Simulation summary

Within DD-PBE0 on HSE06 geometries, C on Si's site next to interstitial H in 4H-SiC (space group P63mc) (4H polytype, charge 0, spin 1/2, on the hexagonal site of Si, about Cs symmetry) is found to have a sum of C atomic spin populations of 0.71 electrons, a sum of H atomic spin populations of 0.05 electrons and a sum of Si atomic spin populations of 0.24 electrons.